bare C54-TiSi2(001), Ta atom (in Cl4Ta; bonded to 4 Cl, and to 2 Si and 2 Ti of the surface) of reacted TaCl5 (split into Cl4Ta (on Si and Ti) and Cl (on Ti)), coverage 0.64 per nm² by RPBE ΔSCF on r2SCAN+rVV10 geometries (remark: not checked against measurements; the thin slab distorts; the surface is metastable, as it has a lower form; other products may be lower; less sure for a transition metal in a compound) -> Ta 4f7/2 CLS relative to Ta coordinated to 5 Cl in an isolated TaCl5 molecule, with the pre-adsorption surface work function added -6.23 eV
amorphous SiO2 surface at a coverage of 4.1 OH per nm², C atom (in a molecule with no bond to the surface; bonded to 2 O and C) of intact adsorbed acetic acid, coverage 0.69 per nm² by r2SCAN+rVV10 (remark: one small patch, and a learned potential made the glass; the surface is metastable, as it has a lower form) -> smallest bond length d(C–O) 1.23 Å, largest bond length d(C–O) 1.32 Å, d(C–C) 1.49 Å, vertical offset Δz from the highest non-H atom of the pre-adsorption surface -0.5 Å
AlEt3 adsorbed on bare amorphous InGaZnO4, coverage 0.86 per nm², intact by HSE06-D3//r2SCAN+rVV10 (remark: not checked against measurements; one small patch, and a learned potential made the glass; counts from the monomer, though the vapour can be largely dimers; at best metastable, as a reacted form is lower in r2SCAN+rVV10) -> energy of adsorption, negative when adsorption is favorable -2.75 eV
gas-phase dissociative electron attachment e⁻ + GaH(OEt) → Ga(OEt) + H⁻ by B2GP-PLYP-D3(BJ)//ωB97X-D3(BJ) (remark: not checked against measurements) -> Eth (thermochemical, 0 K) 0.48 eV
amorphous SiBCN containing 8 atomic percent hydrogen (modeled as Si28B24N54C8H10), reaction B-C + NH3 → B-NH2 + H-C of one molecule with one B-C bond, lowest found in a search over such bonds by r2SCAN+rVV10 (remark: this method missed its lab check on reaction energies; the glass is a bond-switching model; this glass's gap and easiest reactions may be those of defects) -> reaction energy relative to the gas-phase molecule and the pristine glass (negative = exothermic) -2.08 eV
wurtzite ZnO, copper atom occupying a zinc lattice site complexed with a fluorine atom occupying an oxygen lattice site, charge +1, spin 1/2, about Cs symmetry, nucleus: Cu with 3 O at 1.87 to 1.90 Å, part of the defect and with the most spin by DFT-HSE06 (remark: transition-metal guests' couplings missed their lab check; much of the isotropic part may be the PAW potential's error; the orbital term is left out, and may be large) -> isotropic hyperfine coupling constant a_iso for ⁶³Cu -243 MHz
amorphous oxide of Ga and Zn in the atomic ratio 2:1, Ga atom (bonded to 5 O; 3.85 Å from the defect) at interstitial H (charge -1; as a hydroxyl; nearest metals Ga at 2.5 Å, Ga at 2.5 Å, Zn at 2.6 Å, Zn at 2.7 Å and Ga at 3.1 Å) by DFT-r2SCAN (remark: not checked against measurements; a learned potential made the glass; metals trap two of the electrons, and in HSE06 such forms are almost never as stable as charge +1; includes a lasting rearrangement of the glass; without the cell's charged background, about 0.2 eV higher per unit of positive charge; with the core hole its sign may differ) -> initial-state Ga 1s core-level shift (CLS) from the mean Ga binding energy in the defect-free film -0.11 eV, initial-state gallium 1s core-electron binding energy minus that of the same atom without the defect 0.04 eV
the reaction Ta((CH3)3CN)(N(CH3)2)* → Ta(N(CH3)2)* + (CH3)3CN* on N-terminated ε-TaN(10-11) by rev-vdW-DF2 (remark: the saddle has no imaginary mode on a rigid slab) -> transition-state Ta–N bond length for the bond being broken 3.33 Å, net Bader charge of the adsorbate at the transition state -0.12 e, ZPE correction to Ea,fwd -0.05 eV
otherwise H-covered Si(001)-2×1, band of the twist of SiH2 bonded to Cl and Ge (one mode per cell) at the reacting site after the step SiH2Cl2(g) → SiH2Cl* + Cl* (at neighbouring atoms of two dimers in one row (bare Ge and bare Ge)), 2.4 nm² cell by DFT-PBEsol (remark: not checked against measurements; the product may have lower forms; rough, from few k-points) -> IIR per cell (in-plane, x + y) 4.3 km/mol
H-covered RuAl(110) at a coverage of 4.0 H atoms/nm², starting from the clean surface, 1.00 nm² cell by r2SCAN+rVV10 (remark: r2SCAN+rVV10's magnetism here may be an artefact) -> pre-modification mean Bader charge of surface Ru that becomes bonded to 1 added H -1.83 e, mean net atomic charge (Bader) after modification, surface Ru with 1 added H neighbours -1.69 e, initial mean bond distance to back-bonded Al neighbors, intact bonds, for surface Ru that takes up 1 added H 2.577 Å, average length of the unbroken Ru–Al back bonds after surface modification, for surface Ru atoms with 1 added H attached 2.588 Å
4H-SiC, boron atom occupying a silicon lattice site complexed with a boron atom occupying a silicon lattice site, in its lowest form at each charge by DFT-r2SCAN (remark: not checked against measurements) -> relaxation volume (charge state -1, electron reservoir at the VBM) -10.3 Å³, defect relaxation volume in charge state -1 at EF = E_CBM -10.6 Å³, change in formation energy per unit tensile biaxial strain in the (001) plane for charge state -1 with the Fermi level at the valence band maximum 283 meV/%, strain derivative of the defect formation energy for uniaxial stress along [100] (tensile strain positive), charge state -1, EF at the VBM, minimum over defect orientations 89 meV/%, max ∂E_form/∂ε for [100] uniaxial stress, tension positive, maximum taken over orientations, charge state q = -1, εF = VBM 149 meV/%
MeOH adsorbed on bare NiSi(010), in the setting Pnma, whose b is the shortest axis, coverage 0.89 per nm², intact by RPBE (remark: not checked against measurements; the thin slab distorts; the surface is metastable, as it has a lower form) -> energy of adsorption, negative when adsorption is favorable -0.36 eV